formula & symmetry & system & lab value & theory & remark & result \\
\hline
tetragonal Au$_{12}$Pd$_3$Mg & P4/mmm & substitutional zinc on the palladium site (site 2 of 2), 1 in 6 & - & optPBE-vdW & - & density of states N(E) averaged over approximately E$_F$ ± 0.4 eV 0.333 states/eV per atom \\
BaSrRhGe & R3m & - & - & r2SCAN & - & theoretical band gap 0.0 eV \\
orthorhombic FeReP & Pnma & (010) facet, 5.6 Å film & - & r2SCAN & doubtful: it includes the strain energy of another functional's geometry & specific surface energy 2.7 J m-2 \\
orthorhombic InAu$_5$Pd$_6$ & Immm & - & - & r2SCAN & - & atomic volume 16 Å3/atom \\
monoclinic Co$_2$Ge$_3$O$_8$ & C2/m & (100) facet, 4.8 Å film & - & HISS & - & largest local magnetic moment (spin contribution) 2.561 μ_B \\
monoclinic Nb$_2$PdS$_2$Se$_4$ & C2/m & neutral selenium vacancy (next to 2 Nb and 1 Pd), 27-atom cell, from the pure elements & - & r²SCAN+rVV10 & - & E$_f$ 2.6 eV \\
YVO4 & I41/amd & Ta substituting for V, 1 in 6 & undoped YVO4 (I41/amd): optical gap = 4.0 eV (approximate absorption edge) & PBEsol & - & theoretical width of the largest electronic gap close to E$_F$ 3.013 eV; theoretical E$_{gap}$ (HOMO-LUMO) 3.013 eV \\
monoclinic sodium hexafluoroscandate & P2$_1$/c & (001) facet, 12.2 Å film & - & r²SCAN+D3(BJ) & - & theoretical lowest direct bandgap 7.280 eV \\
Ta$_2$PtSe$_6$ & - & substitutional tin on the tantalum site in a sheet, 1 in 6 & - & r²SCAN+SOC & doubtful: it includes the strain energy of another functional's geometry & ΔE$_{sub}$ 3.2 eV \\
tetragonal PtRu & P4/mmm & (110) facet, 9.5 Å film & - & vdW-DF3-opt1 & - & specific surface energy 2.8 J m-2 \\
cubic SnTi$_3$ & Pm-3m & substitutional germanium on the tin site, 1 in 8 & - & r²SCAN+D3(BJ)-ATM & - & density of states N(E) averaged over approximately E$_F$ ± 0.4 eV 1.296 states/eV per atom \\
trigonal AlInNSb & P3m1 & neutral indium vacancy, 36-atom cell, from the pure elements & - & MS-PBEl & doubtful: it includes the strain energy of another functional's geometry & E$_f$ 0.9 eV \\